Calculated properties

Compound  Space group  System  Method  Remark  Result
cubic intermetallic AuAl2  Fm-3m, #225  Au_{Al}  r2SCAN + dilute-defect thermodynamics with r2SCAN vibrations  not checked against measurements  log₁₀ of the thermal-equilibrium defect concentration per lattice site at 400 °C at exact stoichiometry -10.1; log10 of the equilibrium defect concentration per lattice site at 400 °C with 0.2 at.% excess Al -17.5; log10 of the equilibrium defect concentration per lattice site at 400 °C with 0.2 at.% excess Au -2.7
gas-phase DEA reaction AsO2I + e⁻ → AsO2⁻ + I  -  -  ωB97M-V//ωB97X-D3(BJ)  not checked against measurements  thermochemical onset at 0 K -2.15 eV
amorphous InGaZnO_x (In/Ga/Zn molar ratio 1/4/1)  -  O atom (bonded to 2 Ga and 2 Zn; 3.78 Å from the defect) at interstitial H (charge -1; as a hydroxyl; nearest metals Ga at 2.6 Å, In at 2.7 Å, In at 2.8 Å, In at 2.9 Å and Zn at 2.9 Å)  HSE06 on r2SCAN geometries  such values missed their lab check; a learned potential made the glass; metals trap two of the electrons, and in HSE06 such forms are almost never as stable as charge +1; includes a lasting rearrangement of the glass  ¹⁷O QCC (C_Q) -2.51 MHz
tetragonal Hf2PdH2 (hafnium palladium hydride)  I4/mmm, #139  structure optimized with r2SCAN  r2SCAN with spin–orbit coupling + Boltzmann transport with a constant mean free path  the same calculation in r2SCAN missed its lab check  nH(295 K) from the magnitude of the mean Hall coefficient 5.76 ×10²² cm⁻³; Hall mobility μH at 295 K per nanometer of mean free path 1.23 cm2/V·s
amorphous HfO2 substrate (OH coverage 6.7 nm⁻²) bearing the MoF5* and F* fragments of MoF6 in a relaxed configuration where Mo has pulled one O off the surface  -  reaction MoOF5* + H2 → MoHF5(OH)*, 1.19 nm² slab cell, gas phase at 10 Pa  transition-state theory on rev-vdW-DF2//r2SCAN+rVV10  not checked against measurements; one patch of a glass that a learned potential made; the precursor's own reaction is doubtful; the product can fall back, so it assumes a further step that takes 1 s; with estimated vibrations  log10 of the net turnover frequency in s⁻¹ at 150 °C, neglecting competing reactions -23.8; log10 of the net turnover frequency in s⁻¹ at 250 °C, neglecting competing reactions -21.2; log10 of the net turnover frequency in s⁻¹ at 350 °C, neglecting competing reactions -19.4; log10 of the net turnover frequency in s⁻¹ at 450 °C, neglecting competing reactions -18.1
zirconium-doped HfO2 in the monoclinic P21/c structure (50% of cation sites, layer-by-layer filling of adjoining cation planes perpendicular to the ferroelectric phase's a axis)  -  σ = 0, Hf16Zr16O64 supercell  DFT-LDA  -  pseudocubic short-axis length 5.066 Å; intermediate axis length of the pseudocubic unit cell 5.162 Å; maximum pseudocubic lattice parameter 5.227 Å
InGaZnO4 in a low-density amorphous state at 5.24 g/cm³  -  O atom (neighbours Zn at 2.01 Å (which has 4 O), Zn at 2.01 Å (4 O), In at 2.15 Å (6 O), In at 2.24 Å (6 O); 2.38 Å from the defect) at an O vacancy (charge +2; the missing O was bonded to 2 In and 1 Zn; nearest metals In at 2.0 Å, In at 2.1 Å, Zn at 2.3 Å, Ga at 3.1 Å and Zn at 3.2 Å)  r2SCAN with half a core hole  such values missed their lab check; a learned potential made the glass; includes a lasting rearrangement of the glass  oxygen K-edge absorption threshold shift ΔE relative to the same atom in the absence of the defect -0.16 eV; defect-induced shift of the same atom's O K-edge absorption centroid -0.35 eV
the reaction SiH2F* → SiHF* + H* on Si-terminated TaSi2(10-12)  -  -  r2SCAN+rVV10//rev-vdW-DF2  the same calculation in rev-vdW-DF2 missed its lab check; the surface itself rearranges  energy barrier for the surface reaction from the adsorbed initial state 0.25 eV
an isolated pair of neutral Au atoms  -  lowest electronic state found, relative to the separate atoms  scalar-relativistic r2SCAN  not checked against measurements  V(r = 1 Å) 360.7 eV; V(r = 1.1 Å) 230.7 eV; V(r = 1.2 Å) 148.8 eV; V(r = 1.3 Å) 96.53 eV; V(r = 1.4 Å) 61.65 eV; V(r = 1.5 Å) 38.95 eV
hexagonal intermetallic LuAgPb  P-62m, #189  -  r2SCAN meta-GGA  -  cell length a 7.411 Å; cell parameter along the c axis 4.467 Å
cubic Al  Fm-3m, #225  Ti-F complex (substitutional Ti and off-center substitutional F on two Al sites), cell with 108 lattice sites, actual separation 4.19 Å, nominal site separation 2.82 Å, no bridging host atom, F 3-fold coordinated to Al  r2SCAN meta-GGA  -  relaxation volume change ΔV_rel on pairing 0.4 Å^3; greatest distance moved by a host atom 0.17 Å; Bader charge on Ti 0.90 e; shortest titanium-aluminum distance 2.79 Å; distance of the titanium atom from its nominal lattice position 0.01 Å; Bader charge on F -1.05 e
gas-phase dissociation Rh(MeCp)(C2H4) → Rh(C2H4) + MeCp  -  -  r2SCAN-D4//ωB97X-D3(BJ)  not checked against measurements  bond cleavage energy at 0 K 3.27 eV
(Ba, F) co-doped rutile TiO2 with 1 Ba replacing Ti and 2 F replacing O in 8 formula units  -  T = 0 K, single domain, strain fixed at the zero-stress geometry, most favorable configuration found, SG Imm2, ideal rutile cell axes, a ≤ b  DFT-LDA  the same calculation in r2SCAN+rVV10 missed its lab check; the rutile cell is partly reconstructed; undoped rutile TiO2 comes out much too soft  smallest principal value of the zero-frequency dielectric tensor 12.6; median eigenvalue of the static permittivity tensor εs 26.7; maximum principal static relative permittivity 45.8
gaseous YCl2(SMe)  -  name: dichloro(methanethiolato)yttrium  B2GP-PLYP-D3(BJ)//ωB97X-D3(BJ)  not checked against measurements  vertical ionization energy 9.32 eV; adiabatic ionization potential 8.63 eV; EA_v 1.19 eV; adiabatic electron affinity Eea 1.34 eV; anion VDE 1.49 eV
gaseous FeOCl2⁺  -  sextet, rearranged, cation of: dichlorooxoiron  ωB97X-D3(BJ)  -  minimum Hirshfeld atomic spin population ρs(Cl) 0.21; maximum Hirshfeld Nα − Nβ on one Cl atom 0.38
BN  F-43m  Ti on B's site  r2SCAN meta-GGA  -  nearest-neighbour Ti–N distance, charge state 0 1.84 Å; Ti displacement from the ideal lattice site, charge state 0 0.02 Å; nearest-neighbour Ti–N distance, charge state -1 1.86 Å; Ti displacement from the ideal lattice site, charge state -1 0.11 Å
amorphous SiO2 with 4.1 OH per 100 Å² of surface  -  reaction O-[C3H9Si]* + Ir(acac)3 → O-Ir(acac)2* + [C3H9Si]acac (Ir(acac)3 = tris(acetylacetonato)iridium) at a full inhibitor layer of (dimethylamino)trimethylsilane (bound by SiMe3(NMe2) + H* → SiC3H9* + C2H7N; 2.8 per nm²), less one molecule per cell,, 1.45 nm² slab cell, gas phase at 10 Pa  transition-state theory on optB88-vdW//r2SCAN+rVV10  not checked against measurements; a higher saddle may lie on the way; one patch of a glass that a learned potential made; the slab has a lower form; with estimated vibrations  log10 of the forward rate constant from the adsorbed state (s⁻¹) at 250 °C -19.9
COOH adsorbed on Si-terminated C49-TiSi2(021) (axes a < c < b)  -  -  rev-vdW-DF2  -  shortest O–Ti bond length between adsorbate and surface 2.13 Å; shortest C–Si bond length between adsorbate and surface 1.90 Å; maximum O–C bond distance in the adsorbate 1.33 Å; oxygen–hydrogen bond length in the adsorbate 0.98 Å
amorphous Si3N4 with 4.3 NH2 and 4.3 NH per nm²  -  reaction N-H* + Hf(MeCp)2Me(OMe) → N-Hf(MeCp)2(OMe)* + CH4 (Hf(MeCp)2Me(OMe) = methoxo(methyl)bis(methylcyclopentadienyl)hafnium) at a full inhibitor layer of acetylacetone (enol) (bound by Hacac + NH2* → C5H7O2* + NH3; 3.4 per nm²), less one molecule per cell,, 1.16 nm² cell  HSE06-D3(BJ)//r2SCAN+rVV10  not checked against measurements; its edge-sharing tetrahedra may be unusually reactive; one patch of a glass that a learned potential made; the separated products may be too high; the slab has a lower form  energy of the separated products relative to the separated reactants -0.05 eV
w-CoO(0001) with a bridging OH density of 5.7 × 10¹⁴ cm⁻² (Co native oxide model)  -  reaction Mo(CO)6 → Mo(CO)5* + CO, 1.40 nm² slab cell, gas phase at 10 Pa  transition-state theory on optB88-vdW//r2SCAN+rVV10  r2SCAN+rVV10 missed its lab check on sticking probabilities; this method nearly closes the oxide's gap  Arrhenius activation energy of the reaction from the adsorbed state at 250 °C 0.75 eV; log10 of the forward rate constant from the adsorbed state (s⁻¹) at 250 °C 4.6; log10 of the backward rate constant (s⁻¹) at 250 °C 8.2; base-10 logarithm of the reactive sticking coefficient, 250 °C -7.3
wurtzite GaN  P63mc  Co on Ga's site, charge -1, spin 3/2, about C3v symmetry, nucleus: Ga with 4 N at 1.91 to 1.96 Å, 3.18 Å from the atom with the most spin, mean of 6 alike  HSE06 hybrid DFT  the isotropic part lacks core polarization  smallest-magnitude principal value of the ⁶⁹Ga hyperfine tensor 1.75 MHz; ⁶⁹Ga principal hyperfine coupling constant (second largest in magnitude) 2.78 MHz; gallium-69 hyperfine parameter along the principal axis of strongest coupling 3.54 MHz
an isolated pair of neutral P and Fe atoms  -  lowest electronic state found, classical scattering by the repulsive part of the potential, by centre-of-mass energy  scalar-relativistic r2SCAN  not checked against measurements  diffusion cross-section Q⁽¹⁾ at E = 100 eV 2.88 Å²; diffusion cross-section Q⁽¹⁾ at E = 300 eV 1.76 Å²; diffusion cross-section Q⁽¹⁾ at E = 1000 eV 0.874 Å²; diffusion cross-section Q⁽¹⁾ at E = 3000 eV 0.402 Å²
amorphous ZrF4  -  reaction Zr* + 4 F* + 2 Hhfac(g) → Zr vacancy + ZrF2(hfac)2(g) + 2 HF(g) at a top Zr atom (originally bonded to 6 F), 1.39 nm² cell  rev-vdW-DF2//r2SCAN+rVV10  r2SCAN+rVV10 missed its lab check on which materials etch; one site of one small amorphous model  overall reaction energy per removed atom 2.18 eV
amorphous InGaZnO_x (In/Ga/Zn molar ratio 5/1/6)  -  In atom (bonded to 4 O and 1 H; to 4 O without the defect; 1.88 Å from the defect) at an O vacancy holding two H (charge 0; as two H on metals; the missing O was bonded to 2 In and 1 Ga; nearest metals Ga at 1.8 Å, In at 2.1 Å, Zn at 3.0 Å, In at 3.2 Å and Zn at 3.4 Å)  r2SCAN meta-GGA  not checked against measurements; a learned potential made the glass; includes a lasting rearrangement of the glass; with the core hole its sign may differ  initial-state In 1s binding energy relative to the average for indium in the defect-free film 0.40 eV; ΔEB(In 1s, initial state) with respect to the same site in the defect-free cell 0.42 eV
4H-SiC  P63mc, #186  N_{i}, 4H polytype, neutral, 1 unpaired electron, averaged over directions  PBEsol (partly with r2SCAN force constants) + T-matrix and Boltzmann transport  the same calculation in r2SCAN missed its lab check; leaves out scattering by the defect's spin or reorientation; from a small supercell, whose images affect the defect strongly  κph (T = 300 K, n_def = 1 × 10¹⁷ cm⁻³) 424 W/m·K; phonon heat conductivity for 1 × 10¹⁸ defects per cubic centimetre at 300 K 413 W/m·K; phonon thermal conductivity at 300 K and a defect density of 1 × 10¹⁹ cm⁻³ 344 W/m·K; phonon thermal conductivity at 300 K and a defect density of 1 × 10²⁰ cm⁻³ 196 W/m·K; lattice thermal conductivity at 300 K for a defect concentration of 1 × 10²¹ cm⁻³ 86.7 W/m·K
amorphous In-Ga-Zn oxide (In:Ga:Zn = 2:2:1)  -  O atom (bonded to 2 In and 1 Ga at 1.83 to 2.15 Å), defect-free, quenched sample 4  LAK on r2SCAN geometries  such values missed their lab check; a learned potential made the glass  ¹⁷O QCC (C_Q) -4.35 MHz
bare Mo(110)  -  C atom (in C12H11Mo; bonded to 2 C, and to 3 Mo of the surface) of reacted Mo(C6H6)2 (split into C12H11Mo (on Mo) and H (on Mo)), coverage 0.89 per nm²  r2SCAN+rVV10  other products may be lower  d(C–C) 1.47 Å; shortest C(adsorbate)–Mo(surface) bond length 2.08 Å; length of the longest bond from carbon to surface molybdenum 2.52 Å; height above the topmost non-hydrogen atom of the adsorbate-free surface 1.7 Å
monoclinic ScAl7N8 (scandium aluminum nitride)  Cm, #8  Co_{Sc}, alloy with ordered site occupancies, growth conditions best suited to forming the defect, μ_Co − μ_Co(elemental) = 0 eV, μ_Sc − μ_Sc(elemental) = -3.33 eV  r2SCAN with HSE06 band edges  the host itself is unstable; the chemical potentials are unsure; an unsure finite-size correction; not checked against measurements  energy of formation for net charge +3 with the electron chemical potential at the VBM -0.57 eV
interstitial O in amorphous In-Ga-Zn oxide (In:Ga:Zn = 2:1:1)  -  at a site where it rests at charge 0 as a peroxide ion, with O bonded to In at 2.18 Å, Ga at 2.19 Å, In at 2.24 Å, and O bonded to In at 2.11 Å  HSE06 (relaxed in HSE06)  a learned potential made the glass; not checked against measurements, and a related check on crystals missed; one site in one model  correlation energy U including structural relaxation -1.38 eV
HfAl  Cmcm  Al on Hf's site  PBEsol + defect scattering theory  not checked against measurements  Tr(Δρ0)/(3c) (c → 0) 31.7 μΩ cm per at.%
polar dissociation of an isolated GeH(NH2) molecule to GeH⁺ and NH2⁻ by electron impact  -  -  r2SCAN-D4//ωB97X-D3(BJ)  not checked against measurements  thermochemical onset at 0 K 11.12 eV
Si-I  -  Pt_{i}, charge-state-specific ground-state geometry  r2SCAN meta-GGA  -  defect relaxation volume for q = 0 14.0 Å^3; formation energy sensitivity to equibiaxial tensile strain in the (001) plane for the defect with charge 0, ∂E_form/∂ε -107 meV/%; dE_f/dε for uniaxial stress ∥ [110] (ε > 0 in tension, q = 0, min. over orientations) -53 meV/%; dE_f/dε for uniaxial stress ∥ [110] (ε > 0 in tension, q = 0, max. over orientations) -48 meV/%